DFT results

With r2SCAN+rVV10, we obtain for tetragonal (P42/nmc) Hf0.5Zr0.5O2 with Ti on 6.25% of the cation sites (clamped to the polar phase's (001) plane at -2% biaxial strain, in its own lowest orientation, one quasi-random Hf15Zr15Ti2O64 cell) a mean Born effective charge on Ti atoms of 5.12 e, a mean Born effective charge on Hf atoms of 5.37 e, a mean Born effective charge on Zr atoms of 5.44 e and a mean Born effective charge on O atoms of -2.69 e.
Calculations on monoclinic (P21/c) HfO2 with Ti on 6.25% of the cation sites (clamped to the polar phase's (111) plane at -2% biaxial strain, in its own lowest orientation, one quasi-random Hf30Ti2O64 cell) with r2SCAN+rVV10 (remark: the monoclinic phase is strongly distorted) yield a mean Born effective charge on Ti atoms of 5.23 e, a mean Born effective charge on Hf atoms of 5.19 e and a mean Born effective charge on O atoms of -2.60 e.